{"compound": "hexagonal NbB2", "space_group": "P6/mmm, no. 191", "system": "Cl_i defect, another low site, Cl next to 2 B, 1.11 Å from the nearest ideal B site", "method": "r2SCAN meta-GGA", "remark": "not checked against measurements; the real crystal is probably full of vacancies, unlike this ideal one; the small cell strains the interstitial, raising its energy", "E − E_ref (no ZPE, ref. = most stable site in r2SCAN, with Cl adjacent to 1 B) [eV]": 0.24}
{"compound": "Rh", "space_group": "Fm-3m", "system": "adsorbed atomic F on the (111) surface, unreconstructed, with the B step (close-packed, with a triangular microfacet), on the vicinal (332) surface with terraces 12.3 Å wide, one F per 8.0 Å of step, with F at the step, bonded to 2 Rh of the step's edge", "method": "GGA-PBEsol", "remark": "not checked against measurements", "relative energy ΔE with respect to the most favorable terrace site [eV]": -0.39}
{"compound": "gaseous MoF4(OH)", "system": "name: tetrafluoro(hydroxo)molybdenum", "method": "G0W0@ωB97X-D3(BJ)//ωB97X-D3(BJ)", "remark": "not checked against measurements", "negative of the energy of occupied level 13 relative to vacuum, counted from the highest, degenerate levels grouped [eV]": 17.7, "negative of the energy of occupied level 14 relative to vacuum, counted from the highest, degenerate levels grouped [eV]": 18.3, "negative of the energy of occupied level 15 relative to vacuum, counted from the highest, degenerate levels grouped [eV]": 18.9, "negative of the energy of occupied level 16 relative to vacuum, counted from the highest, degenerate levels grouped [eV]": 32.3, "negative of the energy of occupied level 17 relative to vacuum, counted from the highest, degenerate levels grouped [eV]": 35.6, "negative of the energy of occupied level 18 relative to vacuum, counted from the highest, degenerate levels grouped [eV]": 36.6}
{"compound": "alpha-Al2O3", "space_group": "R-3c, no. 167", "system": "Au_Al defect, net spin 2 μB at charge 0 and 1 μB at charge -1", "method": "HSE06 hybrid DFT", "remark": "such values missed their lab check", "reorganization energy in charge state 0, from the optimized geometry of charge state -1 [eV]": 1.35, "HR factor, q = 0, starting at the q = -1 geometry": 32, "effective phonon frequency ħΩ for charge state 0 in the 0/-1 configuration coordinate diagram [meV]": 33, "reorganization energy in charge state -1, from the optimized geometry of charge state 0 [eV]": 1.43, "HR factor, q = -1, starting at the q = 0 geometry": 36, "effective phonon frequency ħΩ for charge state -1 in the 0/-1 configuration coordinate diagram [meV]": 32}
{"compound": "a single Mg adatom at a close-packed step of W(110)", "method": "transition-state theory on r2SCAN+rVV10", "remark": "this method missed its lab check on barriers; the slab's magnetism may be an artefact", "terrace hopping rate per path at 25 °C [s⁻¹]": 1.7e+08, "terrace hopping rate per path at 100 °C [s⁻¹]": 1.2e+09, "terrace hopping rate per path at 250 °C [s⁻¹]": 1.2e+10, "terrace hopping rate per path at 400 °C [s⁻¹]": 4.1e+10}
{"compound": "alpha-quartz SiO2", "system": "Al_Si–Li_i, charge -1, spin 1/2, about C1 symmetry, nucleus: O with 2 Si at 1.60 to 1.63 Å, 3.63 Å from the atom with the most spin", "method": "r2SCAN on HSE06 geometries", "remark": "this charge is never the stable one", "nuclear quadrupole coupling constant of ¹⁷O [MHz]": -5.07, "integrated spin magnetization in the atom's Voronoi volume [electrons]": 0.035}
{"compound": "beta-Si3N4", "system": "Ge_Si–P_Si, net spin 1 μB at charge 0 and 0 μB at charge -1, in a metastable form at charge -1", "method": "HISS", "remark": "one charge is never the lowest (negative U); such values missed their lab check", "E_em for electron capture at q = 0 (vertical, if radiative) [eV]": 0.25, "vertical photoionization energy for electron emission from charge state -1 [eV]": 3.39, "classical (Franck-Condon) emission energy for radiative hole capture at charge -1 [eV]": 3.23, "vertical excitation energy from the VBM to the defect level, initial charge state 0 [eV]": 6.38}
{"compound": "amorphous HfO2/amorphous In3GaZn2O8 heterostructure", "system": "O vacancy (charge 0; 4.0 Å into the amorphous In3GaZn2O8 from the interface; nearest its centre are O at 1.5 Å, In at 2.0 Å and Zn at 2.1 Å) in a stack", "method": "PBEsol on HSE06 geometries", "remark": "atoms' shifts narrowly missed their lab check; one small model of the interface; includes a wider rearrangement of the stack; atoms move off their sites; the defect has rebonded away from its first site", "O 1s ΔBE due to the defect (initial state, single atom, r = 2.9 Å from the defect centre) [eV]": -0.15, "defect-induced initial-state O 1s binding-energy shift for one atom 3.1 Å from the defect center (lower-valued of 2 site types at that distance) [eV]": 0.32, "initial-state ΔBE(O 1s) due to the defect (single atom, higher ΔBE of 2 site types 3.1 Å from defect center) [eV]": 0.57, "defect-induced initial-state O 1s binding-energy shift for one atom 3.4 Å from the defect center (lower-valued of 2 site types at that distance) [eV]": -0.38, "initial-state ΔBE(O 1s) due to the defect (single atom, higher ΔBE of 2 site types 3.4 Å from defect center) [eV]": -0.04, "defect-induced initial-state O 1s binding-energy shift for one atom 3.5 Å from the defect center (lower-valued of 2 site types at that distance) [eV]": -0.26}
{"compound": "layer of atomic O on the (111) facet of Cu", "system": "9.9 O atoms/nm²", "method": "RPBE on rescaled rev-vdW-DF2 geometries", "remark": "the same calculation in rev-vdW-DF2 missed its lab check on pure metals; the layer reconstructs the surface, and other reconstructions may be lower; metastable, as a structure with a displaced host atom lies over 1 eV lower", "integral adsorption energy per O atom relative to gaseous H2O − H2, negative if exothermic [eV]": 1.56}
{"compound": "a-HfO2-coated WSe2 monolayer", "system": "Hf atom (bonded to 1 H at 1.87 Å and 6 O at 2.03 to 2.51 Å; bonded to the added H; 2.7 Å into the amorphous HfO2 from the interface) at interstitial H (charge -1; 1.2 Å into the amorphous HfO2 from the interface) in a stack", "method": "HSE06 on HSE06+D3(BJ) geometries", "remark": "one small model of the interface", "hafnium partial atomic charge (IAO scheme, ground state) [e]": 1.40}
{"compound": "amorphous ternary oxide containing gallium and zinc in a mole ratio of 1 to 5", "system": "Zn atom (bonded to 4 O; 2.14 Å from the defect) at an O vacancy (charge +2; the missing O was bonded to 1 Ga and 2 Zn; nearest metals Ga at 1.8 Å, Zn at 2.1 Å, Zn at 2.5 Å, Zn at 3.2 Å and Zn at 3.6 Å)", "method": "HSE06 on r2SCAN geometries", "remark": "such values missed their lab check; a learned potential made the glass", "⁶⁷Zn quadrupole coupling C_Q (eQV_zz/h) [MHz]": 39.4}
{"compound": "Si(100)-2×1 with each dimer capped by one NH2 and one H and all NH2 aligned along one side of the row", "system": "etch step (*Si)2(*SiH)Si(NH2) + HCl(g) → (*Si)(*SiH)SiCl(NH2) + *SiH (HCl breaking the Si-Si back bond), 1.18 nm² cell", "method": "r2SCAN+rVV10", "Si–Cl distance of the newly created bond at the product geometry [Å]": 2.10, "Si–H distance of the newly created bond at the product geometry [Å]": 1.49}